Relaxed structures from a DFT study of Fe on B's site at the B core of the 90° Shockley partial in BAs (F-43m)

They can include metastable forms and reference structures, such as a clean host or a free molecule. Learned potentials proposed many of the starting structures, and made any amorphous part.

The defect in the dipole's cell (As288B287Fe, net moment 3 μB), relaxed in r2SCAN:
576
Lattice="16.5858 -16.6472 0.0114 18.557 16.6472 -0.0169 0 0 13.5337" pbc="T T T"
As 17.318 -14.202 0.022
B 19.227 -13.486 0.02
As 13.288 -11.444 0.02
As 19.146 -11.417 0.014
B 15.24 -10.739 0.019
B 21.062 -10.693 0.007
As 9.289 -8.668 0.024
As 15.21 -8.659 0.016
As 21.039 -8.642 0.006
B 11.269 -7.967 0.008
B 17.167 -7.966 0.013
As 17.191 -5.891 0.014
As 22.991 -5.916 0.002
B 24.936 -5.261 0.018
B 13.29 -5.187 0.014
B 19.152 -5.201 0.009
B 7.283 -5.11 0.025
As 24.968 -3.21 0.029
As 13.382 -3.103 0.012
As 19.237 -3.127 0.009
As 7.101 -2.984 0.038
B 3.196 -2.42 0.028
B 15.383 -2.422 0.011
B 21.206 -2.447 0
Fe 9.288 -2.124 0.044
As 15.583 -0.347 0.02
B 0.972 0.358 0.031
B 17.565 0.351 0.003
As 17.794 2.423 0.007
As 29.995 2.377 0.018
As 12.051 2.513 0.01
B 25.824 3.02 0.037
B 19.784 3.121 0.006
B 31.936 3.127 0.012
B 13.99 3.158 0.003
As 25.851 5.141 0.019
As 14.069 5.212 0.005
As 19.891 5.197 0.007
B 16.014 5.895 0.004
B 21.875 5.883 0.011
B 27.842 5.853 0.009
As 10.25 7.97 -0.009
As 16.049 7.957 0.005
As 21.911 7.973 0.009
B 12.189 8.631 0.013
B 17.991 8.657 0.004
B 23.883 8.674 0.016
As 12.182 10.67 0.031
As 17.973 10.729 0.003
As 23.874 10.782 0.012
B 14.103 11.369 -0.004
B 19.91 11.435 0.004
As 19.825 13.512 0.003
B 15.936 14.177 -0.006
B 26.908 -2.584 0.109
As 2.97 -0.329 0.06
B 6.631 0.496 0.05
B 11.596 0.504 0.262
As 27.212 -0.588 0.411
B 9.931 0.458 0.929
As 29.488 -0.557 1.546
As 9.299 2.507 1.509
B 7.357 5.969 1.639
As 14.404 -14.215 1.712
B 16.328 -13.5 1.714
As 16.236 -11.429 1.709
As 22.028 -11.379 1.694
B 12.26 -10.786 1.711
B 18.17 -10.728 1.706
As 12.246 -8.679 1.709
As 18.14 -8.658 1.704
As 23.931 -8.648 1.676
B 8.297 -7.95 1.716
B 14.222 -7.976 1.712
B 20.081 -7.958 1.7
B 25.875 -8.008 1.692
As 25.876 -5.979 1.704
As 14.248 -5.884 1.714
As 20.102 -5.895 1.7
As 8.312 -5.82 1.711
B 10.342 -5.201 1.716
B 16.228 -5.198 1.709
B 22.051 -5.217 1.695
As 22.119 -3.151 1.697
As 4.206 -3.09 1.738
As 16.317 -3.118 1.713
B 29.7 -2.584 1.697
B 24.07 -2.491 1.713
B 12.471 -2.403 1.73
B 18.3 -2.427 1.701
As 18.488 -0.353 1.69
As 24.24 -0.406 1.682
B 20.489 0.344 1.667
B 33.224 0.346 1.685
B 14.695 0.353 1.722
As 14.896 2.429 1.698
As 20.746 2.414 1.69
As 3.622 2.466 1.706
B 28.87 2.985 1.706
B 16.86 3.122 1.699
B 22.781 3.08 1.693
B 5.492 3.222 1.69
B 11.16 3.263 1.669
As 28.829 5.123 1.699
As 16.962 5.193 1.696
As 22.86 5.173 1.698
As 11.192 5.281 1.683
B 24.861 5.841 1.72
B 13.132 5.917 1.693
B 18.925 5.891 1.697
As 13.153 7.958 1.702
As 18.964 7.967 1.697
As 24.883 7.965 1.707
B 15.084 8.647 1.696
B 20.923 8.666 1.698
As 15.069 10.704 1.697
As 20.909 10.75 1.698
B 16.989 11.415 1.694
B 22.862 11.47 1.704
As 16.912 13.483 1.688
B 18.819 14.2 1.694
As 18.607 16.291 1.698
B 27.805 -5.324 1.753
As 27.8 -3.296 1.798
As 10.47 -3.14 1.751
B 6.139 -2.341 1.755
As 12.732 -0.315 1.762
B 3.941 0.39 1.767
As 26.738 2.317 1.777
As 6.002 -0.239 1.856
B 26.195 0.286 1.938
As 9.844 -0.278 3.021
B 8.338 3.269 3.238
B 9.444 -2.336 3.332
As 32.272 -0.386 3.344
B 23.307 0.307 3.345
B 30.232 0.309 3.318
As 8.326 5.293 3.304
As 17.324 -14.202 3.405
B 19.231 -13.485 3.406
As 13.283 -11.453 3.402
As 19.147 -11.421 3.398
B 15.238 -10.746 3.4
B 21.064 -10.71 3.392
As 9.286 -8.681 3.407
As 15.21 -8.666 3.4
As 21.037 -8.658 3.39
B 11.27 -7.986 3.415
B 17.167 -7.97 3.396
B 22.97 -7.98 3.374
As 11.292 -5.89 3.413
As 17.192 -5.895 3.397
As 22.977 -5.942 3.384
B 24.918 -5.318 3.389
B 13.281 -5.181 3.416
B 19.152 -5.201 3.392
B 7.313 -5.103 3.406
As 24.933 -3.299 3.396
As 30.638 -3.213 3.408
As 13.374 -3.086 3.439
As 19.236 -3.13 3.391
As 7.297 -2.968 3.393
B 3.17 -2.429 3.414
B 15.381 -2.417 3.421
B 21.196 -2.444 3.385
As 21.355 -0.368 3.371
As 2.955 -0.336 3.415
As 15.562 -0.341 3.439
B 0.983 0.359 3.392
B 11.785 0.378 3.426
B 17.57 0.352 3.407
As 17.798 2.423 3.39
As 23.715 2.367 3.414
As 29.963 2.384 3.379
As 12.02 2.462 3.363
As 6.454 2.565 3.387
B 13.97 3.131 3.385
B 19.791 3.117 3.385
B 31.923 3.115 3.38
As 25.844 5.132 3.437
As 14.059 5.198 3.385
As 19.894 5.196 3.386
B 27.839 5.84 3.4
B 16.008 5.885 3.386
B 21.879 5.882 3.388
B 10.247 5.956 3.368
As 16.044 7.949 3.386
As 10.251 7.983 3.382
As 21.915 7.975 3.388
B 12.193 8.63 3.398
B 17.986 8.652 3.388
B 23.892 8.68 3.394
As 12.188 10.663 3.419
As 17.969 10.724 3.386
As 23.889 10.792 3.389
B 14.1 11.378 3.396
B 19.904 11.428 3.388
As 19.811 13.503 3.389
B 15.933 14.178 3.378
B 26.829 -2.595 3.506
B 25.813 3.011 3.478
B 6.909 0.568 3.679
As 26.517 -0.592 3.81
B 8.559 0.544 4.382
As 24.229 -0.563 4.928
As 9.182 2.51 4.913
B 33.213 0.344 5.048
B 11.122 3.165 5.049
B 7.367 5.952 5.023
As 14.388 -14.22 5.091
B 16.32 -13.508 5.094
As 16.231 -11.435 5.093
As 22.032 -11.384 5.086
B 12.287 -10.762 5.1
B 18.167 -10.734 5.089
As 12.265 -8.676 5.097
As 18.137 -8.664 5.088
As 23.937 -8.654 5.06
B 8.292 -7.965 5.099
B 14.232 -7.971 5.095
B 20.075 -7.967 5.081
B 25.874 -7.993 5.083
As 25.876 -5.961 5.094
As 14.259 -5.886 5.097
As 20.094 -5.909 5.082
As 8.295 -5.842 5.096
B 27.809 -5.31 5.122
B 16.237 -5.198 5.091
B 22.037 -5.24 5.075
B 10.288 -5.142 5.086
As 22.091 -3.191 5.076
As 4.219 -3.118 5.089
As 16.336 -3.121 5.096
As 10.303 -3.022 5.081
B 24.029 -2.577 5.073
B 29.659 -2.509 5.087
B 6.16 -2.369 5.086
B 12.358 -2.361 5.128
B 18.314 -2.425 5.088
As 18.5 -0.351 5.091
As 29.476 -0.413 5.057
B 20.479 0.349 5.071
B 3.835 0.375 5.116
B 14.58 0.366 5.14
As 14.882 2.434 5.086
As 20.732 2.42 5.082
As 3.628 2.464 5.084
B 16.857 3.119 5.08
B 22.75 3.101 5.084
B 28.951 3.087 5.099
B 5.511 3.22 5.085
As 11.172 5.225 5.056
As 16.961 5.193 5.079
As 22.848 5.184 5.086
As 28.879 5.174 5.089
B 13.117 5.892 5.077
B 18.925 5.887 5.079
B 24.846 5.861 5.104
As 13.145 7.943 5.085
As 18.963 7.963 5.079
As 24.874 7.97 5.091
B 15.082 8.633 5.078
B 20.922 8.658 5.081
As 15.072 10.688 5.078
As 20.905 10.74 5.078
B 16.989 11.414 5.077
B 22.856 11.447 5.08
As 16.915 13.487 5.074
B 18.824 14.199 5.078
As 18.62 16.291 5.06
As 27.798 -3.277 5.159
As 5.79 -0.285 5.162
As 12.498 -0.271 5.233
As 26.985 2.349 5.167
B 27.527 0.307 5.327
As 8.67 -0.275 6.4
B 8.34 3.254 6.647
B 9.143 -2.337 6.684
As 21.436 -0.377 6.728
As 32.348 -0.378 6.749
B 23.487 0.308 6.7
B 30.408 0.304 6.718
As 23.755 2.376 6.746
As 8.319 5.281 6.708
B 10.247 5.941 6.745
As 17.321 -14.205 6.787
B 19.231 -13.492 6.784
As 13.289 -11.451 6.789
As 19.149 -11.421 6.779
B 15.241 -10.743 6.787
B 21.065 -10.695 6.77
As 9.285 -8.675 6.792
As 15.213 -8.664 6.785
As 21.041 -8.644 6.771
B 11.264 -7.971 6.779
B 17.169 -7.968 6.78
B 22.979 -7.962 6.754
As 11.283 -5.864 6.768
As 17.195 -5.894 6.781
As 22.992 -5.916 6.767
B 24.937 -5.262 6.784
B 7.26 -5.167 6.788
B 13.278 -5.182 6.782
B 19.156 -5.2 6.775
As 24.969 -3.21 6.796
As 30.637 -3.228 6.763
As 7.191 -3.075 6.782
As 13.362 -3.094 6.781
As 19.246 -3.127 6.775
B 3.211 -2.426 6.794
B 15.376 -2.418 6.778
B 21.212 -2.447 6.767
As 2.977 -0.336 6.825
As 15.578 -0.343 6.787
B 0.976 0.355 6.796
B 6.734 0.398 6.831
B 17.563 0.352 6.769
As 17.793 2.423 6.774
As 29.994 2.376 6.785
As 6.483 2.493 6.763
As 12.06 2.546 6.783
B 25.823 3.018 6.804
B 19.783 3.12 6.772
B 31.936 3.122 6.78
B 13.998 3.172 6.771
As 25.849 5.138 6.787
As 14.074 5.222 6.772
As 19.888 5.195 6.773
B 27.84 5.849 6.777
B 16.017 5.9 6.771
B 21.872 5.878 6.777
As 10.251 7.972 6.756
As 16.051 7.96 6.772
As 21.906 7.965 6.776
B 12.19 8.632 6.779
B 17.992 8.658 6.77
B 23.876 8.659 6.783
As 12.182 10.671 6.797
As 17.975 10.73 6.769
As 23.86 10.757 6.777
B 14.102 11.37 6.763
B 19.912 11.433 6.771
As 19.832 13.509 6.77
B 15.933 14.177 6.761
B 26.909 -2.584 6.875
B 11.604 0.562 7.056
As 27.212 -0.589 7.178
B 9.949 0.559 7.75
As 29.487 -0.558 8.313
As 9.32 2.54 8.28
As 22.032 -11.385 8.449
As 23.931 -8.646 8.439
B 10.293 -5.126 8.431
As 10.316 -3.007 8.361
As 24.241 -0.407 8.45
B 20.491 0.344 8.432
B 33.222 0.345 8.45
B 5.5 3.211 8.437
B 11.173 3.301 8.444
B 7.357 5.973 8.398
As 14.404 -14.217 8.478
B 16.328 -13.501 8.478
As 16.237 -11.43 8.475
B 12.26 -10.788 8.477
B 18.171 -10.728 8.47
As 12.246 -8.679 8.472
As 18.142 -8.659 8.469
B 8.295 -7.956 8.486
B 14.222 -7.976 8.475
B 20.082 -7.957 8.464
B 25.876 -8.006 8.458
As 25.876 -5.978 8.47
As 14.248 -5.883 8.474
As 20.104 -5.895 8.466
As 8.296 -5.829 8.477
B 27.806 -5.324 8.52
B 16.23 -5.197 8.471
B 22.053 -5.218 8.462
As 22.122 -3.151 8.464
As 4.24 -3.097 8.491
As 16.328 -3.117 8.467
B 29.7 -2.584 8.464
B 24.072 -2.491 8.481
B 6.202 -2.358 8.511
B 12.41 -2.359 8.453
B 18.308 -2.426 8.461
As 18.491 -0.352 8.454
As 12.732 -0.287 8.529
B 3.945 0.382 8.524
B 14.699 0.362 8.49
As 26.738 2.317 8.545
As 14.899 2.437 8.466
As 20.746 2.414 8.456
As 3.628 2.461 8.466
B 28.869 2.985 8.474
B 16.862 3.125 8.466
B 22.781 3.08 8.46
As 28.828 5.123 8.467
As 16.964 5.196 8.463
As 22.859 5.172 8.466
As 11.201 5.304 8.454
B 24.86 5.84 8.488
B 13.139 5.93 8.462
B 18.926 5.892 8.464
As 13.158 7.967 8.47
As 18.965 7.968 8.464
As 24.88 7.962 8.476
B 15.088 8.653 8.464
B 20.924 8.666 8.466
As 15.071 10.707 8.464
As 20.91 10.749 8.465
B 16.991 11.416 8.46
B 22.864 11.462 8.47
As 16.912 13.484 8.453
B 18.818 14.199 8.456
As 18.604 16.29 8.46
As 27.8 -3.296 8.565
As 6.009 -0.258 8.615
B 26.195 0.286 8.706
As 9.844 -0.235 9.789
B 8.328 3.293 9.989
B 21.063 -10.707 10.148
B 22.971 -7.98 10.139
As 11.281 -5.845 10.142
B 9.441 -2.298 10.062
As 21.356 -0.368 10.137
As 32.273 -0.386 10.11
B 23.307 0.308 10.112
B 30.232 0.31 10.084
As 29.963 2.385 10.146
As 12.024 2.476 10.132
As 6.441 2.588 10.141
B 31.924 3.115 10.146
As 8.323 5.311 10.069
B 10.247 5.966 10.138
As 19.814 13.503 10.144
B 15.934 14.179 10.144
As 17.322 -14.202 10.167
B 19.227 -13.483 10.164
As 13.283 -11.452 10.167
As 19.146 -11.419 10.16
B 15.238 -10.746 10.165
As 9.286 -8.671 10.175
As 15.21 -8.665 10.164
As 21.037 -8.656 10.151
B 11.264 -7.96 10.156
B 17.168 -7.97 10.161
As 17.193 -5.895 10.16
As 22.978 -5.942 10.152
B 24.919 -5.318 10.156
B 13.279 -5.168 10.163
B 19.152 -5.201 10.157
B 7.315 -5.091 10.179
As 24.933 -3.299 10.164
As 30.638 -3.212 10.175
As 13.379 -3.074 10.153
As 19.236 -3.13 10.155
As 7.304 -2.955 10.187
B 3.174 -2.428 10.164
B 15.386 -2.414 10.154
B 21.197 -2.444 10.152
As 2.945 -0.335 10.169
As 15.571 -0.339 10.198
B 0.976 0.359 10.151
B 11.789 0.393 10.204
B 17.575 0.353 10.171
As 17.801 2.425 10.157
As 23.716 2.368 10.182
B 25.814 3.013 10.246
B 13.974 3.137 10.155
B 19.792 3.118 10.152
As 25.845 5.135 10.205
As 14.062 5.203 10.153
As 19.895 5.197 10.154
B 27.84 5.846 10.169
B 16.01 5.887 10.154
B 21.88 5.884 10.156
As 10.252 7.99 10.151
As 16.046 7.951 10.154
As 21.917 7.977 10.156
B 12.194 8.633 10.166
B 17.988 8.653 10.155
B 23.893 8.684 10.163
As 12.189 10.666 10.187
As 17.97 10.725 10.153
As 23.891 10.797 10.16
B 14.101 11.38 10.163
B 19.905 11.429 10.154
B 26.829 -2.595 10.274
B 6.868 0.593 10.409
As 26.517 -0.591 10.577
B 8.51 0.603 11.08
As 10.441 -3.01 11.747
As 24.229 -0.563 11.696
As 9.172 2.556 11.671
As 22.022 -11.367 11.846
As 23.936 -8.651 11.829
B 20.075 -7.967 11.846
As 20.092 -5.909 11.849
B 22.037 -5.241 11.843
B 10.317 -5.123 11.835
As 22.089 -3.191 11.844
As 4.194 -3.108 11.847
B 24.028 -2.577 11.84
B 12.437 -2.372 11.845
B 18.309 -2.426 11.849
As 29.478 -0.413 11.824
B 20.479 0.35 11.838
B 33.214 0.345 11.814
As 20.734 2.421 11.849
As 3.612 2.476 11.845
B 16.859 3.12 11.847
B 5.489 3.247 11.837
B 11.122 3.169 11.817
As 11.172 5.23 11.825
As 16.962 5.193 11.846
B 13.118 5.894 11.845
B 18.927 5.888 11.846
B 7.363 5.956 11.791
As 18.964 7.964 11.846
B 15.083 8.633 11.845
B 20.923 8.661 11.848
As 15.072 10.689 11.845
As 20.906 10.743 11.846
B 16.989 11.414 11.843
B 22.856 11.457 11.848
As 16.917 13.487 11.838
B 18.827 14.201 11.839
As 18.62 16.293 11.825
As 14.388 -14.219 11.857
B 16.32 -13.506 11.86
As 16.231 -11.433 11.859
B 12.285 -10.752 11.859
B 18.166 -10.732 11.854
As 12.261 -8.659 11.851
As 18.135 -8.663 11.854
B 14.231 -7.965 11.854
B 25.874 -7.991 11.852
B 8.298 -7.942 11.869
As 25.876 -5.96 11.862
As 14.256 -5.88 11.852
As 8.311 -5.804 11.867
B 27.81 -5.309 11.89
B 16.235 -5.196 11.852
As 27.799 -3.277 11.927
As 16.328 -3.12 11.851
B 29.66 -2.508 11.855
B 6.108 -2.34 11.856
As 18.501 -0.351 11.857
As 5.742 -0.253 11.904
B 3.801 0.39 11.872
B 14.593 0.365 11.903
As 14.887 2.432 11.852
As 26.986 2.35 11.934
B 22.752 3.103 11.852
B 28.952 3.089 11.865
As 22.851 5.189 11.853
As 28.88 5.178 11.854
B 24.849 5.869 11.872
As 13.146 7.944 11.853
As 24.88 7.982 11.86
As 12.528 -0.284 11.984
B 27.529 0.307 12.094
As 8.487 -0.079 13.057
B 8.322 3.255 13.417
B 22.978 -7.963 13.524
As 11.297 -5.865 13.532
As 30.64 -3.228 13.53
As 21.434 -0.377 13.495
As 32.351 -0.378 13.516
B 23.486 0.308 13.467
B 30.41 0.305 13.485
As 23.755 2.377 13.513
As 6.436 2.552 13.525
As 8.314 5.285 13.481
B 10.244 5.938 13.514
